First-principles data

We ran r²SCAN+rVV10 on AuInS2 (Pccm) and found that its absolute value of eQV_zz/h at the sulfur nucleus is 7.22 MHz and its highest NQR transition frequency for S is 3.66 MHz.
We ran r²SCAN on perovskite LaPdO3 and found that its imaginary part of the interband dielectric function at 0.5 eV is 8.4, its imaginary part of the interband dielectric function at 0.75 eV is 5.0, its imaginary part of the interband dielectric function at 1 eV is 3.6, its imaginary part of the interband dielectric function at 1.25 eV is 4.1, its imaginary part of the interband dielectric function at 1.5 eV is 8.4 and its imaginary part of the interband dielectric function at 2 eV is 8.8.
We ran r²SCAN+rVV10 on C10H14MnN8O2 (P-1) and found that its B/G is 2.19, its longitudinal wave velocity is 3.81 km s⁻¹, its transverse acoustic velocity is 2.03 km s⁻¹, its Debye-averaged speed of sound is 2.27 km s⁻¹, its T_Debye is 316 K and its κ_min is 0.96 W/(m K).
When LaAg4Al (Cmmm) is calculated with r²SCAN, the ⟨q_Bader⟩(La) is 1.56 e, the ⟨q_Bader⟩(Ag) is -0.61 e and the ⟨q_Bader⟩(Al) is 0.87 e.